DFT results

With r2SCAN+U, we obtain for SrAg₂CoF₈ (space group P1) an elastic constant (C45) of 9.7 GPa, an elastic constant (C46) of 2.1 GPa and an elastic constant (C56) of 3.6 GPa.
With DFT-r2SCAN, we obtain for TiTaPt₂ (space group Cmmm) an elastic constant (C11) of 421 GPa, an elastic constant (C12) of 163 GPa, an elastic constant (C13) of 88.2 GPa, an elastic constant (C22) of 424 GPa, an elastic constant (C23) of 165 GPa and an elastic constant (C33) of 460 GPa.
Calculations on LuGa₂ (space group Imma) with DFT-r2SCAN yield an elastic constant (C11) of 162 GPa, an elastic constant (C12) of 58.4 GPa, an elastic constant (C13) of 67.4 GPa, an elastic constant (C22) of 150 GPa, an elastic constant (C23) of 47.0 GPa and an elastic constant (C33) of 127 GPa.
With DFT-r2SCAN, we obtain for LaNiAuSi₂ (space group I4̄m2) an elastic constant (C11) of 199 GPa, an elastic constant (C12) of 67.9 GPa, an elastic constant (C13) of 97.1 GPa, an elastic constant (C33) of 204 GPa, an elastic constant (C44) of 76.1 GPa and an elastic constant (C66) of 50.4 GPa.
With r2SCAN+U, we obtain for BaAg₂NiF₆ (space group P2₁/c) an elastic constant (C11) of 81.5 GPa, an elastic constant (C12) of 66.4 GPa, an elastic constant (C13) of 47.4 GPa, an elastic constant (C22) of 103 GPa, an elastic constant (C23) of 57.6 GPa and an elastic constant (C33) of 86.8 GPa.
Calculations on C14H24N6Rb2 (space group P-1) with r2SCAN+rVV10 yield an elastic constant (C24) of -0.8 GPa, an elastic constant (C25) of 0.6 GPa, an elastic constant (C26) of 4.5 GPa, an elastic constant (C34) of 0.7 GPa, an elastic constant (C35) of 0.0 GPa and an elastic constant (C36) of -2.7 GPa.
With DFT-r2SCAN, we obtain for Y(SeO₃)F (space group P1̄) an elastic constant (C45) of -4.5 GPa, an elastic constant (C46) of -0.4 GPa and an elastic constant (C56) of -0.1 GPa.
Calculations on VTe₃ (space group P2₁/c) with r2SCAN+rVV10 yield an elastic constant (C44) of 29.8 GPa, an elastic constant (C55) of 20.7 GPa, an elastic constant (C66) of 13.5 GPa, an elastic constant (C15) of -8.1 GPa, an elastic constant (C25) of -6.8 GPa and an elastic constant (C35) of -15.0 GPa.